First-principles data

formula	space group	system	method	remark	result
fluorinated monoclinic ZrO2 (001) slab, 7.5 bridging F per nm², 5.6 O per nm² replaced by 2 F each	-	lateral cell area of 1.07 nm²	r2SCAN+rVV10	-	mean q_Bader of added F (bound to 3 Zr, at least one of them > 0.6 Å above the F) -0.79 e; average F-Zr bond length for added F bonded to 3 Zr (at least one of them more than 0.6 Å above the F) 2.286 angstrom
otherwise clean InP(001)-2×4 with mixed dimers	-	reaction H2(g) + Cl* → H* + HCl(g) (exchange with a surface group; the molecule's H atom bonds to the surface group's Cl atom, and the rest of the molecule stays on the surface) at a surface In atom, a neighbouring P bears H, 2.77 nm² cell	ωB97M-V//r2SCAN+rVV10	not checked against measurements	E_a from the adsorbed state 1.60 eV; transition state energy with respect to the isolated reactants 1.51 eV; reverse activation barrier measured from the adsorbed final state 0.56 eV; overall kinetic barrier for reaction and desorption (largest cumulative climb between any state and a later one) 1.60 eV
one B atom on free-standing monolayer h-BN with a four-atom hole (one B and its three neighbours)	-	-	r2SCAN+rVV10	not checked against measurements; roughly relaxed, and needn't be a minimum or a saddle	E_rel at the neck of the widest channel, free-atom reference -0.07 eV
α-cristobalite SiO2(101) with a single-silanol density of 4.9 × 10^14 cm⁻²	-	etch step (*CH2)2(*O)SiF + H(g) → (*CH2)(*O)SiHF + *CH2• (H• breaking the Si-C back bond, from the Si side; CH2 in place of two of the site's O neighbours), lateral cell area of 1.63 nm²	ωB97M-V//r2SCAN+rVV10	r2SCAN+rVV10 missed its lab check on barriers; semilocal DFT tends to lower or remove radicals' barriers	E_a from the adsorbed state 0.82 eV
cubic yttria	Ia-3	H_{i}-H_{i} associate, charge +1, spin 1/2, about C1 symmetry, nucleus: H with 1 O at 0.99 Å and 3 Y at 2.33 to 2.68 Å, part of the defect, 4.67 Å from the atom with the most spin	PBEsol on HSE06 geometries	this charge is never the stable one	isotropic component of the ¹H hyperfine tensor -0.09 MHz; electron–nuclear dipolar coupling A_dip of ¹H (A∥ = A_iso + 2A_dip) 0.68 MHz; atomic spin population (Voronoi partitioning) 0.000 electrons
the transition state of the gas-phase ligand exchange MoI4 + SiH2Cl2 → MoHI3 + SiHCl2I	-	triplet path	ωB97X-V	-	spin density summed over the first reactant's atoms 1.96
Ta4N3	I4/mmm	In_{N} defect, NaCl-type lattice with ordered vacancies, most favourable of the nonequivalent sites	r²SCAN	not checked against measurements; the ideal crystal is unstable in this method	dissolution energy of In with bulk In and N2 as reference states 10.47 eV
CoSi2(111) without adsorbates, its outer trilayer consisting of one Co plane between two Si planes	-	O atom (bonded to Mo, and to Si of the surface) of intact adsorbed MoOCl4, adsorbate coverage of 0.91 per nm²	RPBE ΔSCF on r2SCAN+rVV10 geometries	its lab check passed, but had no case like this; partly dissociated, with a bond stretched by over 18%; at best metastable, as a reacted form is lower	O 1s core-level binding energy relative to E_F (calibrated against one experimental peak) 529.97 eV
CH3CH2CH3* → CH3CHCH3* + H* on the Ni/Si-terminated NiSi(010) surface (lattice parameters b < a < c)	-	-	harmonic transition-state theory on RPBE//rev-vdW-DF2	-	lg(k_rev/s⁻¹) at 300 °C, site-normalised, unit coverages -1.0; reactive sticking coefficient at 300 °C (log10) -17.5
gas-phase dissociative electron attachment e⁻ + CrO2H(NMe2) → CrO2H⁻ + NMe2	-	-	CCSD(T)//ωB97X-D3(BJ)	not checked against measurements; some of this molecule's thresholds have a large triples correction	thermochemical threshold E_th(0 K) 0.90 eV
IrO2	P42/mnm	Zn migration by the vacancy mechanism, on Ir's site, paired with a vacancy of Ir	PBEsol on r2SCAN geometries	not checked against measurements; a structure wasn't relaxed in its final electronic state	solute–vacancy binding enthalpy at 0 K (positive when the pair is bound) 0.01 eV
hexafluoroacetylacetone (enol) adsorbed on hydroxylated monoclinic HfO2(-111), with 2.3 terminal OH, 2.3 bridging OH and 2.3 H2O per nm²	-	adsorbed as the whole molecule, 0.76 per square nanometre	r2SCAN+rVV10	at best metastable, as a reacted form is lower in r2SCAN+rVV10; a bond of the surface opens	total Bader charge summed over the adsorbate atoms, net of nuclear charge -0.25 e; vacuum level shift upon adsorption 0.52 eV
Ru(0001) surface with a monolayer of hydrogen adsorbed at fcc hollow sites	-	surface Ru atom (bonded to H and 12 Ru; 2.1 Å below the adsorbate-free surface's top heavy atom; one of 3 alike) beside intact adsorbed SiH3(NEt2), adsorbate coverage of 0.99 per nm²	PBEsol ΔSCF on r2SCAN+rVV10 geometries	its lab check passed, but had no case like this	Ru 3d5/2 core-level binding energy relative to E_F (calibrated against one experimental peak) 280.04 eV; ΔBE(Ru 3d5/2) vs. the substrate peak 0.05 eV
transition state of the gas-phase protolysis W((CH3)3CN)2(N(CH3)2)2 + N2H4 → W((CH3)3CN)2(N(CH3)2)(NH2NH) + HN(CH3)2	-	along the singlet reaction coordinate	ωB97X-D3(BJ)	-	d(W–N) of the breaking bond 2.19 angstrom; Mayer bond order (MBO) of the W–N bond being broken 0.64; d(H–N) of the breaking bond 1.28 angstrom; Mayer bond order (MBO) of the H–N bond being broken 0.48; length of the forming W–N bond 2.26 angstrom; Mayer bond index for the forming W-N bond 0.65
reaction AlH3(N(CH3)3)* → AlH2(N(CH3)3)* + H* on Al/Ir-terminated IrAl(110) precovered with 15.6 Ir per nm²	-	simulation cell of 1.02 nm² in the surface plane	rev-vdW-DF2	this method missed its lab check on clean surfaces' barriers; the clean surface's value is doubtful	change in transition-state energy from the clean surface, with both energies relative to the gas -0.43 eV
PtAl2 (platinum dialuminide)	Fm-3m	Si_{Pt} defect	RPBE on r2SCAN geometries	not checked against measurements	dissolution energy of Si with elemental bulk Si and Pt as reference states 1.98 eV